With r2SCAN, we obtain for orthorhombic CsPbBr3 a largest Pb–ligand distance in the first coordination shell of 3.237 angstrom.